Simulation summary

Crystal  Space group  System  Theory  Result
tetragonal ZnHg₄S₅  I4̄m2, No. 119  -  SevenNet-0+D3(BJ) (machine-learned potential)  G_VRH 12.11 GPa; Young's modulus (Voigt–Reuss–Hill average) 33.92 GPa; elastic constant C11 77.23 GPa; elastic constant C12 38.45 GPa; elastic constant C13 52.95 GPa; elastic constant C33 71.75 GPa
hexagonal IrZrP(101̄0) slab  P6̄2m, No. 189  t_film = 22.1 Å  r2SCAN  avg. NN distance r_NN 2.473 Å; film thickness measured between the outermost atomic centers 21.12 Å; shortest interatomic distance 2.284 Å
Li2BaSrSb2  P-3m1  (11-20) surface, 9.7 Å film  TASK  calculated minimum direct band gap 2.281 eV
NiPdTaTe₃  -  neutral tantalum vacancy defect in a sheet, 36 atoms/cell  HSE06  electronic density of states near the Fermi level (within about 0.4 eV) 0.364 states/eV per atom